{"formula": "amorphous SiO2 with 4.1 OH per 100 Å² of surface", "case": "reaction O-H* + Mo(C6H6)2 → O-Mo(C6H6)(C6H6·H)* at a full inhibitor layer of (dimethylamino)trimethylsilane (bound by SiMe3(NMe2) + H* → SiC3H9* + C2H7N; 2.8 per nm²), less one molecule per cell,, surface cell area 1.45 nm², p = 10 Pa", "xc": "transition-state theory on ωB97M-V//r2SCAN+rVV10", "remark": "not checked against measurements; a structure isn't fully relaxed; one patch of a glass that a learned potential made; the product can fall back, so it assumes a further step that takes 1 s; the slab has a lower form; with estimated vibrations", "log10(net TOF / s⁻¹) at 150 °C, without competing reactions": -21.5, "log10(net TOF / s⁻¹) at 250 °C, without competing reactions": -17.5, "log10(net TOF / s⁻¹) at 350 °C, without competing reactions": -15.0}
{"formula": "amorphous Si3N4 with 4.3 NH2 and 4.3 NH per 100 Å² of surface", "case": "reaction [C2F3O2]* + MoCl5 → Cl* + [C2F3O2]MoCl4 at a full inhibitor layer of CF3COOH (bound by CF3COOH + NH2* → C2O2F3* + NH3; 3.4 per nm²), less one molecule per cell,, surface cell area 1.16 nm², p = 10 Pa", "xc": "transition-state theory on optB88-vdW//r2SCAN+rVV10", "remark": "not checked against measurements; its edge-sharing tetrahedra may be unusually reactive; one patch of a glass that a learned potential made; the slab has a lower form; with estimated vibrations", "log10(net TOF / s⁻¹) at 250 °C, without competing reactions": -12.6, "log10(net TOF / s⁻¹) at 400 °C, without competing reactions": -10.1, "log10(net TOF / s⁻¹) at 550 °C, without competing reactions": -8.4}